Computed values

RuCo2Ni2Si10 [No. 160], (0001) in-plane biaxial strain of -3.6%
functional: HSE06 hybrid DFT
calculated band gap: 0.0 eV

Mg2Al2Se5 [P-3m1], +3% shear strain between [1-100] and [0001]
functional: HSE06+D3
calculated band gap: 2.2 eV

Sr2Si3 [No. 63], (001) in-plane biaxial strain of -2.4%
functional: DFT (PBEsol)
calculated band gap: 0.0 eV

CuAl2O4 [No. 227], ε_[111] = +0.5%, uniaxial
functional: DFT (PBEsol)
calculated band gap: 0.0 eV